{"formula": "Cs2Pt2NiSe4", "sg": "Fmmm", "case": "neutral Vac(Ni) center, 36-atom supercell, referenced to the pure elements", "xc": "DFT (r2SCAN)", "formation enthalpy [eV]": 1.6}
{"formula": "SrScSb", "sg": "P4/nmm", "case": "neutral Sc(Sb) center, 24-atom supercell", "xc": "hybrid DFT (HSE06)", "density of states N(E) averaged over approximately E_F ± 0.4 eV [states/eV per atom]": 0.783}
{"formula": "Mg6Ga2N (1 1 1)", "sg": "Fm-3m", "case": "14.9 Å thick", "xc": "DFT-PBEsol", "density of states N(E) averaged over approximately E_F ± 0.2 eV [states/eV per atom]": 0.451}
{"formula": "HgTl4S2 (1 0 0)", "sg": "P-1", "case": "7.8 Å thick", "xc": "vdW-DF-C09", "VBM depth below vacuum [eV]": 4.3}
{"formula": "SrMg4Ga2 (1 0 0)", "sg": "Cmmm", "case": "4.5 Å thick", "xc": "optB88-vdW", "remark": "doubtful: it includes the strain energy of another functional's geometry", "surface energy γ [J/m^2]": 0.8}
{"formula": "Ba3Ag7In2", "sg": "R-3m", "xc": "hybrid DFT (HSE06)", "computed E_g [eV]": 0.0}
{"formula": "RbHg2InTe4", "sg": "I222", "xc": "DFT (LDA)", "computed largest energy gap near the Fermi level [eV]": 1.118, "computed HOMO-LUMO gap [eV]": 1.118}
{"formula": "Sc4SiGeO10", "sg": "I-4m2", "xc": "DFT (r2SCAN)", "formation enthalpy [eV/atom]": -3.3}
{"formula": "Cu2Sb3 (10-11)", "sg": "R-3c", "case": "8.4 Å thick", "xc": "DFT-PBEsol", "vacuum work function [eV]": 4.5}
{"formula": "MgCd3S2Se2", "sg": "R3m", "case": "(11-20) surface, 10.5 Å film", "xc": "DFT (r2SCAN)", "computed minimum direct energy gap [eV]": 2.050}
{"formula": "Cd2Zn3S5", "sg": "Cm", "case": "Hg(Cd) center (site 2 of 2), on 1 of 6 sublattice sites", "xc": "r²SCAN+D4", "computed largest energy gap near the Fermi level [eV]": 1.908, "computed HOMO-LUMO gap [eV]": 1.908}
{"formula": "PtCu6", "sg": "I4/mmm", "case": "(001) surface, 11.4 Å film", "xc": "DFT-PBEsol", "vacuum work function [eV]": 4.6}
{"formula": "AgCu", "sg": "R-3m", "case": "Ir(Cu) center, on 1 of 16 sublattice sites", "xc": "DFT (r2SCAN)", "energy of substitution [eV]": 0.5}
{"formula": "ScCuSe2 (11-20)", "sg": "P3m1", "case": "3.9 Å thick", "xc": "HISS", "computed minimum direct energy gap [eV]": 2.794}
{"formula": "Ag5Al6 (0 0 1)", "sg": "C2/m", "case": "13.3 Å thick", "xc": "HISS", "computed E_g [eV]": 0.0}
{"formula": "Ta3In", "sg": "P4/mmm", "case": "(110) surface, 12.1 Å film", "xc": "hybrid DFT (HSE06)", "remark": "doubtful: it includes the strain energy of another functional's geometry", "surface energy γ [J/m^2]": 2.1}